a Si dangling bond (backed by two O and one Si) near the interface of SiO2 on Si0.75Ge0.25(110) strained to Si (1.4 Å into the amorphous SiO2 from interface 1, total charge 0, reaction: Si• + HF → Si-F + H) was studied in HISS (remark: one path at one site in one model; not checked against measurements), where its initial-state energy on the reaction path, measured from the bare neutral dangling bond and isolated HF equals 0.38 eV, its ETS − E(DB⁰) − E(HF, gas) equals 1.33 eV, its final-state energy on the reaction path, measured from the unreacted neutral dangling bond and isolated HF equals -0.68 eV and its energy of the separated products relative to the separated reactants equals -0.73 eV. Within r²SCAN on HSE06 geometries, a vacancy of B in h-BN [P63/mmc] (at the measured lattice, charge -1, spin 1, about D3h symmetry, nucleus: B with 3 N at 1.44 to 1.45 Å, 3.3 Å from the atom with the most spin, mean of 6 alike) is found to have a boron-11 quadrupole coupling constant (QCC) of 3.76 MHz and a spin-up minus spin-down electron count in the atom's Voronoi cell of 0.000 electrons. the reaction BN* → B* + N* on Si-terminated TaSi2(10-12) was studied in harmonic transition-state theory on r²SCAN+rVV10//rev-vdW-DF2 (remark: the same calculation in rev-vdW-DF2 missed its lab check on barriers; the surface itself rearranges), where its log10 of the site-normalized backward rate constant in s⁻¹ at unit coverages, 300 °C equals 4.0. Within r²SCAN + SOC, Ni2TiIn [Fm-3m] (r2SCAN structure) (remark: the lattice has imaginary phonons at 295 K in one or more functionals) is found to have a ρ₀λ product (constant mean free path approximation) of 10.4 ×10⁻¹⁶ Ω m². Within transition-state theory on optB88-vdW//r²SCAN+rVV10, the reaction AcOH → OAc* + H* (by O-H scission; AcOH = acetic acid) on OH-terminated amorphous Ta2O5 (4.7 OH nm⁻²) (1.27 nm² surface unit cell, gas-phase pressure of 10 Pa) (remark: r2SCAN+rVV10 missed its lab check on sticking probabilities; one patch of a glass that a learned potential made; the slab has a lower form; with estimated vibrations) is found to have a lg(k/s⁻¹) for the reaction starting from the adsorbed state, 250 °C of 9.1. An interstitial sodium atom at an extrinsic-type stacking fault lying in the (111) plane of gallium(III) arsenide [No. 216] (in the q = +1 charge state) was studied in r²SCAN (VASP), where its Bader charge of Na at the lowest-energy site in or adjacent to the fault equals 0.8 e, its minimum Na–As separation for the most stable site at or adjacent to the fault equals 2.731 Å, its net atomic charge of Na from Bader analysis, far from the fault equals 0.8 e and its shortest Na–Ga bond length far from the fault equals 2.638 Å. Within PBE0-D3(BJ) on r²SCAN+rVV10 geometries, one CO2 molecule in a-SiC:H with 42 at.% H (modeled as Si40C44H60) (at the limiting constriction of one model cell, a ring with 9 Si and 9 C, centered 1.19 Å from the closest atom of the gas-free glass, tightest contact C–H at 1.90 Å) (remark: not checked against measurements; the glass is a bond-switching model; for the intact gas, which may also react with the glass) is found to have an Ea for permeation (highest transition state on the easiest route through the glass vs. the free gas) of 2.06 eV and an overall diffusion barrier along the optimal minimum-energy path (MEP) through the glass, referenced to the lowest-energy site of 1.93 eV. Within r²SCAN+rVV10, pyridine (C5H5N) on the clean (110) surface of molybdenum (not dissociated, surface concentration 0.89E14 cm-2) is found to have a distortion energy of the surface on adsorption of 0.26 eV, an adsorbate deformation energy of 1.47 eV, an interaction energy between the deformed adsorbate and the deformed surface of -4.90 eV and an adsorption energy contribution from nonlocal vdW correlation of -0.63 eV. Within r²SCAN+rVV10, InMe3 adsorbed on amorphous SiO2 with 4.1 F per nm² (not dissociated, surface concentration 0.69E14 cm-2) (remark: one small patch, and a learned potential made the glass; the surface is metastable, as it has a lower form) is found to have an adsorbate net charge from Bader analysis of 0.03 e and an adsorbate-induced shift of the vacuum level of 0.05 eV. Mg on Hf's site in HfO2 [Pca21] was studied in r²SCAN with HSE06 band edges (remark: the host's gap may be too narrow; the carriers probably lie mostly on the host's atoms), where its trap level Et − Ev (0/-2) equals 1.22 eV and its trap depth Ec − Et (0/-2) equals 4.86 eV. Within B3LYP-D4/C-PCM with no outer waters, aqueous [MoOF5]⁻ (octahedral, singlet) is found to have a zero-point vibrational energy of 34.9 kJ/mol and a CN(Mo) of 6. Within DFT-PBEsol, ruthenium as a solute on the (100) face of copper [No. 225] (unreconstructed vicinal (9 -1 1) surface, steps along [011], terrace width 11.4 Å, one Ru per 7.6 Å of step length, Ru adatom attached to the step) is found to have a μ(Ru) of 1.5 μB.